[RPBE//rev-vdW-DF2] CH3NH(a) → CH3(a) + NH(a), RhAl(110), Al/Rh termination: E_TS − E_IS, with the adsorbed reactant as initial state = 1.83 eV
[r2SCAN+rVV10] orthorhombic Pca2_1 ZrO2:Y (6.25% of cation sites) with compensating vacancies on 1.56% and additional uncompensated vacancies on 3.12% of the O sites, cell and ions relaxed to zero stress, single Zr30Y2O61 SQS cell: average dynamical charge of Y, Born (transverse) = 3.86 e, average dynamical charge of Zr, Born (transverse) = 5.26 e, average dynamical charge of O, Born (transverse) = -2.71 e
[r²SCAN] amorphous In-Zn oxide (In:Zn = 1:5), O atom (bonded to 1 In and 3 Zn; 3.23 Å from the defect) at an O vacancy (charge +2; the missing O was bonded to 4 Zn; nearest metals Zn at 1.9 Å, Zn at 2.0 Å, Zn at 2.1 Å, Zn at 2.5 Å and Zn at 2.9 Å) (remark: such values missed their lab check; a learned potential made the glass): electric quadrupole coupling constant C_Q of the O-17 nucleus = 1.00 MHz, electric-field-gradient (EFG) asymmetry η = 0.83
[r2SCAN ΔSCF on r2SCAN+rVV10 geometries] a-SiO2 with OH coverage of 4.1 nm⁻², F atom (bonded to O of the surface) of reacted F2 (split into F (on Si) and FHO (with OH from the slab, with no bond to the surface)), coverage 0.69 × 10¹⁴ cm⁻² (remark: not checked against measurements; one small patch, and a learned potential made the glass; the surface is metastable, as it has a lower form; other products may be lower): initial-state contribution to the F 1s core-level shift relative to F bonded to F in gas-phase F2 = -1.21 eV
[HSE06 on r2SCAN geometries] amorphous form of InGaZnO4, In atom (neighbours O at 2.11, 2.15, 2.17, 2.19 and 2.24 Å; nearest metal Zn at 3.13 Å; 2.07 Å from the defect) with the most spin in its sphere at an O vacancy (charge +1; the missing O was bonded to 3 In and 1 Ga; nearest metals In at 2.1 Å, In at 2.3 Å, Ga at 2.3 Å, In at 2.5 Å and Ga at 3.4 Å) (remark: not checked against measurements; a learned potential made the glass; it may ionize in a larger cell; this method's Ga and In couplings were 30 to 70% too small in two measured radicals; the isotropic part lacks core polarization; this form is never the stable one in HSE06): A_iso(¹¹⁵In) = 1544 MHz, A_min(¹¹⁵In) (hyperfine principal value of smallest magnitude) = 1518 MHz, principal hyperfine parameter A_ii of ¹¹⁵In (second largest in magnitude) = 1519 MHz, principal hyperfine parameter A_ii of ¹¹⁵In (largest in magnitude) = 1594 MHz
[HSE06 on r2SCAN geometries] CdTe in F-43m, cubic, intrinsic stacking fault (ISF) on (111), compressed by 3% perpendicular to the plane, with the work term for that constant stress included: electron potential energy discontinuity at the fault, positive if higher on the cation-face side = 0.021 eV
[HISS] N_O in amorphous In-Ga oxide (In:Ga = 1:1), for E_F at the conduction band minimum and ½N2 and ½O2 reservoirs, at the oxygen site formerly bound to gallium at 1.88 and 1.90 Å and indium at 2.18 Å (remark: a learned potential made the glass; not checked against measurements, and a related check on crystals missed; a single hole may be bound too weakly; one site in one model; may include the glass's own relaxation): defect formation energy E^f[X^q] for q = 0 = 4.66 eV
[rev-vdW-DF2] H-terminated Si(001)-(2×1), band of the bend of GeH bonded to Ge and two Si (4 modes per cell) at the reacting site before the step BH3(g) + H* → BH2* + H2(g) (at a surface Ge atom next to Ge), cell area 2.4 nm² (remark: not checked against measurements): IR band intensity per simulation cell (electric field along the surface normal) = 0.2 km/mol